DFT results

low-density amorphous InGaZnO4 (4.75 g/cm³), O atom (bonded to 2 In and 2 Zn; 2.51 Å from the defect) at an O vacancy holding two H (charge +2; as one H on metal and a hydroxyl; the missing O was bonded to 1 In and 3 Zn; nearest metals Zn at 1.9 Å, In at 1.9 Å, Zn at 2.0 Å, Zn at 3.1 Å and Zn at 3.2 Å) by DFT-r2SCAN (remark: not checked against measurements; a learned potential made the glass; without the cell's charged background, about 0.2 eV higher per unit of positive charge; with the core hole its sign may differ) -> O 1s binding energy shift without final-state effects, relative to the O average in the defect-free film 0.07 eV, O 1s binding energy shift in the initial-state approximation, relative to the same atom without the defect 0.29 eV